Computed values

r2SCAN+rVV10 gives the reaction O-H* + SiMeCl3 → O-SiMeCl2* + HCl (first ligand exchange) on hydroxylated α-Al₂O₃(0001) (15.3 bridging OH nm⁻²) (1.37 nm² cell) a calculated thin-slab E_g including surface states prior to reaction of 4.97 eV and a calculated post-reaction bandgap of the thin slab with surface states included and any volatile product desorbed of 5.19 eV.

HSE06-D3(BJ)//r2SCAN+rVV10 gives the reaction O-H* + SnEt4 → O-SnEt3* + C2H6 (first ligand exchange) on SiO₂(101) (α-cristobalite, 4.9 single silanols/nm²) (1.63 nm² cell) a calculated thin-slab E_g including surface states prior to reaction of 7.75 eV, an E_HOMO − E_vac of the slab before the reaction step of -9.20 eV, a lowest unoccupied eigenvalue of the slab prior to the step (E_vac = 0) of -1.44 eV, a calculated transition-state bandgap of the thin slab with surface states included of 6.01 eV, a calculated post-reaction bandgap of the thin slab with surface states included and any volatile product desorbed of 5.90 eV and an ε_HOMO of the product slab relative to the vacuum level after removal of any volatile product of -6.82 eV.